First-principles data

adsorbed CH2CHCC on Si–Ti-terminated C54-TiSi2(131) (lattice constants ordered a < b < c)
functional: rev-vdW-DF2
shortest C–Ti bond length between adsorbate and surface: 1.98 angstrom
shortest C–Si bond length between adsorbate and surface: 1.90 angstrom
longest carbon-carbon bond length in the adsorbate: 1.45 angstrom
maximum C–H bond distance in the adsorbate: 1.10 angstrom

cyclo-CCHCHCHCHCH_ads at the Si/Ti-terminated Ti5Si3(0001) surface
functional: rev-vdW-DF2
remark: the program warned about an electronic state
shortest C–Ti bond length between adsorbate and surface: 2.20 angstrom
longest carbon-carbon bond length in the adsorbate: 1.44 angstrom